- hydroxylated m-HfO$_2$($\bar{1}$11) (2.3 terminal OH/nm², 2.3 bridging OH/nm²), reaction MoOCl4 → MoOCl3* + Cl*, 1.31 nm² of surface per supercell: r2SCAN+rVV10 (remark: this method missed its lab check on barriers; a higher saddle may lie on the way; a lower path may exist; includes a surface proton's move; other bonds change too; the adsorbed molecule has a nearly broken bond) E$_{TS}$ − E$_{IS}$, with the adsorbed state as initial state (IS) 0.55 eV
- bare Cu(111), reaction Co(iPr-amd)2 → C16H33CoN4* + H* (by C-H scission; Co(iPr-amd)2 = bis(N,N'-diisopropylacetamidinato)cobalt), 1.48 nm² cell, gas at 10 Pa: transition-state theory on optB88-vdW//r2SCAN+rVV10 (remark: r2SCAN+rVV10 missed its lab check on sticking probabilities; a lower, reacted state exists; the adsorbed molecule has a nearly broken bond) Arrhenius activation energy of the reaction from the adsorbed state at 250 °C 0.82 eV, log10 of the forward rate constant from the adsorbed state (s⁻¹) at 250 °C 5.6